DFT results

AM05 run on Au1 Ni1 Sb2 (#164) finished: E_form = -0.20 eV per atom
PBEsol run on B3 Ir1 (#187) finished: ρph(300 K) in the ab plane = 26.96 μΩ-cm, 300 K lattice-scattering resistivity along c = 8.164 μΩ-cm, λe-ph = 0.823, electron mean free path (EMFP) at 300 K = 4.772 nm
r²SCAN run on PbHg3S2Te2 (R3m) finished: E_form = -0.19 eV per atom
PBEsol run on Ta1 Ti1 Zn4 (#47) finished: polycrystalline longitudinal sound velocity = 5.329 km s⁻¹, transverse wave speed cT in a polycrystalline solid = 3.139 km s⁻¹, Debye temperature from elastic wave velocities = 422.6 K